Simulation summary

When gaseous Ir(MeCp)(C4H6)⁺ (doublet, cation of: (butadiene)(methylcyclopentadienyl)iridium) is calculated with ωB97X-D3(BJ), the zero point energy (ZPE) is 5.530 eV.
When gaseous ScCl3(OH2)⁺ (doublet, cation of: aquatrichloroscandium) is calculated with ωB97X-D3(BJ), the zero point energy (ZPE) is 0.779 eV, the lowest harmonic wavenumber ν̃_min is 53 cm⁻¹ and the maximum harmonic vibrational wavenumber is 3834 cm⁻¹.
When gaseous GeHMeCl2 (name: dichloro(methyl)germane) is calculated with ωB97X-D3(BJ), the zero point energy (ZPE) is 1.309 eV, the lowest harmonic wavenumber ν̃_min is 131 cm⁻¹ and the maximum harmonic vibrational wavenumber is 3181 cm⁻¹.
When gaseous ZnMe2(SMe2)⁺ (doublet, cation of: (dimethyl sulfide)dimethylzinc) is calculated with ωB97X-D3(BJ), the zero point energy (ZPE) is 4.005 eV.
We ran ωB97X-D3(BJ) on gaseous TiH3Cl (name: chlorotrihydridotitanium) and found that its zero point energy (ZPE) is 0.515 eV, its lowest harmonic wavenumber ν̃_min is 351 cm⁻¹ and its maximum harmonic vibrational wavenumber is 1853 cm⁻¹.
We ran ωB97X-D3(BJ) on gaseous ZnCl⁺ (singlet, cation of: zinc monochloride) and found that its zero point energy (ZPE) is 0.029 eV and its harmonic frequency is 475 cm⁻¹.
We ran ωB97X-D3(BJ) on gaseous TiF4(OH2)⁻ (doublet, in loosely held pieces, anion of: aquatetrafluorotitanium) and found that its zero point energy (ZPE) is 0.882 eV, its lowest harmonic wavenumber ν̃_min is 35 cm⁻¹ and its maximum harmonic vibrational wavenumber is 3807 cm⁻¹.
We ran ωB97X-D3(BJ) on gaseous SiF(OMe)⁻ (doublet, anion of: fluoro(methoxo)silicon) (remark: the ion is at best metastable) and found that its zero point energy (ZPE) is 1.185 eV, its lowest harmonic wavenumber ν̃_min is 102 cm⁻¹ and its maximum harmonic vibrational wavenumber is 3046 cm⁻¹.
We ran ωB97X-D3(BJ) on gaseous TiMe3⁺ (singlet, cation of: trimethyltitanium) and found that its zero point energy (ZPE) is 2.785 eV.
When gaseous CoBr3 (name: cobalt tribromide) is calculated with ωB97X-D3(BJ), the zero point energy (ZPE) is 0.074 eV.
We ran ωB97X-D3(BJ) on gaseous PH2(OtBu) (name: (tert-butoxy)phosphine) and found that its zero point energy (ZPE) is 3.952 eV.
When gaseous P(OH)2⁺ (singlet, cation of: dihydroxophosphorus) is calculated with ωB97X-D3(BJ), the zero point energy (ZPE) is 0.797 eV, the lowest harmonic wavenumber ν̃_min is 400 cm⁻¹ and the maximum harmonic vibrational wavenumber is 3742 cm⁻¹.